Formula & Space group & System & Functional & Remark & Result \\
\hline
RbCdSbBr6 & P312 & - & DFT (LDA) & doubtful: it includes the strain energy of another functional's geometry & formation energy -1.20 eV/atom \\
Pb3SnO6 & R-3 & (11-20) surface, 11.9 Å film & DFT-HSE06 & - & calculated band gap 1.93 eV \\
Zr2Nb3Fe & R-3m & Mo_Fe center, sublattice concentration 1/4 & vdW-DF-C09 & doubtful: it includes the strain energy of another functional's geometry & substitution energy 0.19 eV \\
LaPt2Ge & Pnma & - & PET-OMat-S (machine-learned potential) & without LO-TO splitting & highest zone-center phonon 211 cm-1 \\
K4AuCuAs2 & C2/m & - & DFT-HSE06 & - & calculated band gap 1.72 eV \\
arsenic dioxide & - & Br_O center (site 1 of 3) in a sheet, sublattice concentration 1/16 & DFT-r2SCAN & doubtful & ionization potential 6.79 eV \\
MnFe2Ni2 & R-3m & - & DFT-PBEsol & - & volume 10.8 Å³/atom \\
MgBi2Te4 & R-3m & atomically thin sheet, 1L nanosheet & PET-OMat-S+D3(BJ) (machine-learned potential) & - & cleavage energy 0.42 J/m2 \\